{"formula": "Ag2CdGeTe4", "sg": "I-4, #82", "xc": "r2SCAN+rVV10", "shortest Ge–Te bond length [angstrom]": 2.61, "shortest Ag–Te bond length [angstrom]": 2.75, "shortest Cd–Te bond length [angstrom]": 2.81}